Computed values

[HSE06 on r²SCAN geometries] a-InGaZnO4, O atom (bonded to 2 In and 2 Ga; 3.44 Å from the defect) at interstitial H (charge -1; as a hydroxyl; nearest metals Zn at 2.2 Å, Zn at 2.3 Å, Ga at 2.4 Å, In at 2.7 Å and In at 3.0 Å) (remark: such values missed their lab check; a learned potential made the glass; it may ionize in a larger cell; metals trap two of the electrons, and in HSE06 such forms are almost never as stable as charge +1; includes a lasting rearrangement of the glass): quadrupole coupling C_Q of ¹⁷O = -2.03 MHz